{"compound": "WTaC2", "space_group": "P-3m1", "method": "LDA", "calculated E_gap [eV]": 0.00}
{"compound": "Cd₆S₃Se₂Te", "space_group": "No. 115", "method": "r2SCAN", "calculated E_gap [eV]": 0.91}
{"compound": "InGa2P2Sb", "space_group": "Cm", "method": "r²SCAN+rVV10+SOC", "calculated E_gap [eV]": 0.00}
{"compound": "PbGe3O8", "space_group": "P2/m", "method": "HSE06", "calculated E_gap [eV]": 2.06}
{"compound": "W₃SSe₅", "space_group": "No. 156", "method": "HSE06", "calculated E_gap [eV]": 0.00}
{"compound": "Zr6CN5", "space_group": "P-31m", "method": "HSE06", "calculated E_gap [eV]": 0.00}
{"compound": "AlZnTa", "space_group": "No. 129", "method": "BLYP", "calculated E_gap [eV]": 0.00}
{"compound": "Al2AsSb", "space_group": "R3m", "system": "+1% uniaxial strain along [11-20]", "method": "AM05", "calculated E_gap [eV]": 0.35}
{"compound": "ordered Sn₀.₂₅Si₀.₇₅", "space_group": "No. 115", "system": "uniaxial [100] strain of +1.5%", "method": "GW (G0W0@r²SCAN)", "calculated E_gap [eV]": 0.78}
{"compound": "fergusonite yttrium niobate", "method": "HSE06", "calculated E_gap [eV]": 5.24, "experimental value": "optical gap = 4.4 eV (luminescence excitation spectrum)"}
{"compound": "Sn₅GeSi₃C", "space_group": "No. 8", "system": "(001) biaxial strain, ε = -1.5%", "method": "HSE12", "calculated E_gap [eV]": 0.00}
{"compound": "Zn₃Ca₂", "space_group": "No. 164", "method": "HSEsol+SOC", "calculated E_gap [eV]": 0.00}
{"compound": "MoWTaAg", "space_group": "No. 6", "method": "HSE06", "calculated E_gap [eV]": 0.00}
{"compound": "ZnTe", "space_group": "F-43m", "system": "-1.2% uniaxial strain along [001]", "method": "DD-RSH-CAM", "calculated E_gap [eV]": 2.39, "experimental value": "unstrained ZnTe (zinc blende, F-43m): band gap = 2.25 eV"}
{"compound": "half-Heusler MgNaP", "space_group": "No. 216", "method": "HSE06", "calculated E_gap [eV]": 2.37}
{"compound": "VNbO₅", "space_group": "No. 31", "system": "+2.4% biaxial (001) strain at constant perpendicular cell length", "method": "DSH", "calculated E_gap [eV]": 4.51}